First-principles data

[MACE-MPA-0 (machine-learned potential)] MoW3Rh8 in Pm: relative energy E_rel (reference: Cm ordering) = 0.025 meV per atom
[r²SCANh] In4AlP3SbAs in Cm, P1 order with 67% unlike pairs (remark: doubtful: it includes the strain energy of another functional's geometry): relative energy E_rel (reference: Cm ordering) = 3.374 meV per atom
[r²SCAN+rVV10] Ni2Pd2Au3In2 in P-1, P-1 order with 43% unlike pairs (remark: doubtful: it includes the strain energy of another functional's geometry): relative energy E_rel (reference: Cm ordering) = -17.75 meV per atom
[HSEsol] Si2SSe3 in C2/m, C2/m order with 50% unlike pairs (remark: doubtful: it includes the strain energy of another functional's geometry): relative energy E_rel (reference: Cm ordering) = 0.124 meV per atom
[r2SCAN] LiCu2TaSeS3 in Imm2: relative energy E_rel (reference: Cm ordering) = 1.907 meV per atom
[PET-MAD-S 1.6 (machine-learned potential)] HfZr3Si8 in Cm, Imm2 order: relative energy E_rel (reference: Cm ordering) = -0.193 meV per atom
[MACE-MPA-0 (machine-learned potential)] BeZnSe2 in Cc: relative energy E_rel (reference: Cm ordering) = 0.201 meV per atom
[r2SCAN] Ba2Sr2SnS5 in P1, P1 order with 50% unlike pairs (remark: doubtful: it includes the strain energy of another functional's geometry): relative energy E_rel (reference: Cm ordering) = -14.81 meV per atom
[r2SCAN] Cu2HgGeSe3Te in Ama2: relative energy E_rel (reference: Cm ordering) = 6.577 meV per atom
[PBE0-1/3] Na2BaSrB2O6 in C2/m, C2/m order with 40% unlike pairs (remark: doubtful: it includes the strain energy of another functional's geometry): relative energy E_rel (reference: Cm ordering) = -0.276 meV per atom